DFT results

Ag2MgZn3 (space group No. 191) by HSE06 (remark: without LO-TO splitting) -> top zone-centre optical mode 254 cm^-1
Te4TiZr (space group No. 10), -1.2% biaxial strain in the (100) plane by rVV10 -> strain energy E_s 2.352 meV atom⁻¹, avg. in-plane stress (+ = tension) -1.003 GPa
B2GaInN3Sb (space group No. 8) by MACE-MPA-0 (machine-learned potential) -> lowest ω_opt(Γ) (< 0 if imaginary) 20.01 cm^-1
Hf3MnP4 (space group No. 156) by PBEsol -> theoretical band gap 0.0 eV
HIOSr (space group No. 186) by LDA -> elastic modulus C13 20.06 GPa, elastic modulus C33 75.61 GPa, elastic modulus C44 9.15 GPa, Poisson's ratio (Voigt–Reuss–Hill average) 0.333, longitudinal wave speed c_L in a polycrystal 3.608 km s⁻¹, v_t (polycrystal) 1.805 km s⁻¹
AlMg3Pd4 (space group No. 139) by r²SCAN -> volumetric mass density 7.143 g/cc, mean nearest-neighbour distance 2.686 Å, a-axis length 4.383 Å, c-axis length 12.72 Å, mean distance d_avg of the 14 nearest atoms from the Mg site 2.896 Å
Ca2Co3Au (space group R-3m), -1% biaxial strain in the (10-10) plane by HISS -> theoretical band gap 0.0 eV
CuGaSeTe (space group No. 24) by LDA -> mean atomic volume 24 Å³ per atom
TiZr2Al (space group I4/mmm), on the lattice of ScZr2Al by HSE06 -> average DOS within approximately ±0.2 eV of the Fermi level 0.672 states/eV per atom, mean Fermi velocity ⟨v_F⟩ 3.729 10⁵ m/s
Ba2La2Cu2S4TeSe (space group Amm2) by HSE06 -> Te–neighbour distance averaged over the 2 closest atoms 2.643 Å
AuCoCu (space group No. 156), +1% biaxial strain in the (11-20) plane by r²SCAN -> mean atomic volume 14 Å³ per atom
InGaSe2 (space group P3m1), +4.5% shear strain between [11-20] and [0001] by RS-DDH -> theoretical band gap 1.4 eV
Au2Br6Ru (space group No. 148) by HSE06 -> maximum atom-resolved spin moment 0.831 Bohr magnetons
BaRh2Sb2 (space group No. 139) by LDA -> mean atomic volume 24 Å³ per atom
Fr2BaCl4 (space group I4/mmm) by rMS-RPBEl -> formation energy -2.2 eV atom⁻¹
CrB3 (space group R-3m) by PBEsol+DMFT -> maximum long-time d-shell magnetic moment in the paramagnetic phase 0.063 Bohr magnetons, highest instantaneous on-site magnetic moment of the d electrons 1.847 Bohr magnetons, QP mass enhancement 1.159